Computed values

When cleavage through a sheet of Zn on Ru sites in the (0001) plane of Ru (space group P63/mmc) (3.95 Zn per nm² or 1 per 4 primitive cells of the plane, neutral cell, cut between atomic planes 2.13 Å apart) is calculated with DFT (r2SCAN) (remark: not checked against measurements; r2SCAN probably overstates the clean faces' magnetism), the change in rigid work of separation per Zn atom relative to the pure crystal is -1.32 eV, the critical cleavage stress σc for rigid separation is 34.3 GPa and the relative change in peak traction with respect to the pure crystal is -13.4 %.